Calculated properties

[HSE06//r²SCAN+rVV10] α-quartz SiO2(0001) with 9.7 geminal silanols per nm², after replacing 9.7 OH per nm² by Cl, 1.44 nm^2 surface supercell (remark: a rebuilt layer, which a real surface needn't reach): vacuum-referenced valence-band maximum (VBM) of the slab = -8.71 eV, conduction band minimum of the slab relative to vacuum = -1.95 eV
[r²SCAN+rVV10] otherwise H-terminated Si(111), reaction CH3* + H* → CH4(g) (recombinative desorption) at two neighbouring top atoms (Si-CH3 and Si-H), slab area 1.15 nm² per cell (remark: a state with two lone dangling bonds may have a lower, spin-polarized form; its k-points omit Γ, so the gap may be too wide): E_HOMO (slab, vs. vacuum, after reaction, any gas product removed) = -5.03 eV, slab LUMO energy relative to vacuum after the reaction step (any gaseous product removed) = -3.98 eV
[r²SCAN+rVV10] β-Si3N4(0001) surface terminated with 6.0 Si-H and 6.0 NH groups per nm², simulation cell cross-section 1.50 nm²: slab E_HOMO (vacuum level = 0) = -5.17 eV, conduction band minimum of the slab relative to vacuum = -0.59 eV